Calculated properties

Compound	Symmetry	Functional	Result
Cs3NaPu2Cl9	P-3m1, no. 164	r²SCAN+U	average partial charge on cesium by Bader partitioning 0.90 e; average partial charge on sodium by Bader partitioning 0.88 e; average partial charge on plutonium by Bader partitioning 1.82 e; average partial charge on chlorine by Bader partitioning -0.80 e
K2MoO2(P2O7)	C2/c, no. 15	r2SCAN meta-GGA	average partial charge on potassium by Bader partitioning 0.90 e; average partial charge on molybdenum by Bader partitioning 2.85 e; average partial charge on phosphorus by Bader partitioning 3.87 e; average partial charge on oxygen by Bader partitioning -1.38 e
TlBeB3O6	Pna2_1, no. 33	r2SCAN meta-GGA	average partial charge on thallium by Bader partitioning 0.81 e; average partial charge on beryllium by Bader partitioning 1.76 e; average partial charge on boron by Bader partitioning 2.43 e; average partial charge on oxygen by Bader partitioning -1.64 e
La3Te2S	C2/m, no. 12	r²SCAN+rVV10	average partial charge on lanthanum by Bader partitioning 1.49 e; average partial charge on tellurium by Bader partitioning -1.41 e; average partial charge on sulfur by Bader partitioning -1.66 e
Fe3Te4	R-3, no. 148	r2SCAN meta-GGA	average partial charge on iron by Bader partitioning 0.42 e; average partial charge on tellurium by Bader partitioning -0.31 e
K5OIBr2	Immm, no. 71	r²SCAN+rVV10	average partial charge on potassium by Bader partitioning 0.81 e; average partial charge on oxygen by Bader partitioning -1.51 e; average partial charge on iodine by Bader partitioning -0.83 e; average partial charge on bromine by Bader partitioning -0.84 e
Pd9CuSb2	P4/mmm	r2SCAN meta-GGA	average partial charge on palladium by Bader partitioning -0.18 e; average partial charge on copper by Bader partitioning 0.27 e; average partial charge on antimony by Bader partitioning 0.69 e
ZrRhGa	P63/mmc	r2SCAN meta-GGA	average partial charge on zirconium by Bader partitioning 1.41 e; average partial charge on rhodium by Bader partitioning -1.25 e; average partial charge on gallium by Bader partitioning -0.17 e